formula  case  functional  remark  log10 of an upper bound on the rate constant in cm³ molecule⁻¹ s⁻¹ (100 °C, high-pressure limit)  log10 of an upper bound on the rate constant in cm³ molecule⁻¹ s⁻¹ (200 °C, high-pressure limit)  log10 of an upper bound on the rate constant in cm³ molecule⁻¹ s⁻¹ (300 °C, high-pressure limit)  log10 of an upper bound on the rate constant in cm³ molecule⁻¹ s⁻¹ (400 °C, high-pressure limit)
ligand redistribution ScH2Br(g) + AlH3(g) → ScH3(g) + AlH2Br(g)  -  collision-limit rate theory on PW6B95-D3(BJ)//ωB97X-D3(BJ)  not checked against measurements; no saddle was found, and the real rate may be far lower; the pair may be trapped as a complex  -19.5  -17.4  -15.9  -14.9
the gas-phase ligand exchange WH2Br3 + BH3 → WH3Br2 + BH2Br  -  collision-limit rate theory on CCSD(T)//ωB97X-D3(BJ)  not checked against measurements; no saddle was found, and the real rate may be far lower; strong spin-orbit coupling is left out  -13.0  -12.0  -11.3  -10.9
the gas-phase ligand exchange TaH2F3 + BH3 → TaH3F2 + BH2F  -  collision-limit rate theory on PW6B95-D3(BJ)//ωB97X-D3(BJ)  not checked against measurements; no saddle was found, and the real rate may be far lower; the pair may be trapped as a complex  -10.9  -10.4  -10.1  -9.9
reaction of TiHF3 with H2 to form TiH2F2 and HF in the gas phase  -  collision-limit rate theory on ωB97M-V//ωB97X-D3(BJ)  this method missed its lab check on rates; no saddle was found, and the real rate may be far lower  -36.1  -30.1  -26.2  -23.5
ligand redistribution Ti(C2H5)2F2(g) + Zn(C2H5)2(g) → Ti(C2H5)3F(g) + Zn(C2H5)F(g)  -  collision-limit rate theory on PW6B95-D3(BJ)//ωB97X-D3(BJ)  not checked against measurements; no saddle was found, and the real rate may be far lower  -24.2  -21.0  -19.0  -17.5
reaction of In(OH)F2 with H2O to form In(OH)2F and HF in the gas phase  -  collision-limit rate theory on PW6B95-D3(BJ)//ωB97X-D3(BJ)  the same calculation in ωB97M-V missed its lab check on rates; no saddle was found, and the real rate may be far lower  -13.2  -12.4  -11.9  -11.6
gas-phase protolysis Ir(acac)(cod) + CH3CH(CH3)OH → Ir(CH3CH(CH3)O)(cod) + Hacac  Hacac: acetylacetone (enol), acac: acetylacetonate, cod: 1,5-cyclooctadiene  collision-limit rate theory on PW6B95-D3(BJ)//ωB97X-D3(BJ)  the same calculation in ωB97M-V missed its lab check on rates; no saddle was found, and the real rate may be far lower  -27.8  -23.8  -21.3  -19.4
gas-phase reaction of InCl3 with CH3CH(CH3)OH to form In(CH3CH(CH3)O)Cl2 by proton transfer and HCl elimination  -  collision-limit rate theory on CCSD(T)//ωB97X-D3(BJ)  the same calculation in ωB97M-V missed its lab check on rates; no saddle was found, and the real rate may be far lower  -20.0  -18.1  -16.8  -15.9